When the (001) surface of intermetallic SrAu3Sn2 [C2/m, monoclinic] (13.2 Å thin film) is calculated with HSE06, the vacuum work function is 3.53 eV.

We ran PBEsol on intermetallic Ti2TaMo3 [P3m1, trigonal] and found that its N(E) within ~0.4 eV of E_F is 1.029 states/eV per atom.

We ran LDA on benitoite-type BaSi4O9 and found that its enthalpy of formation is -3.16 eV/atom.

We ran HSEsol on the (010) surface of Sc6GeTe5 [C2/m, monoclinic] (18.3 Å thin film) and found that its N(E) within ~0.2 eV of E_F is 0.493 states/eV per atom.